We ran r²SCAN on B substituting for Si at the (111) twin boundary in MnP-type NiSi (0.88 solute atoms per nm²) (remark: not checked against measurements) and found that its E<sub>seg</sub> at the most stable site vs. the same site type in bulk NiSi (negative if bound) is -0.51 eV.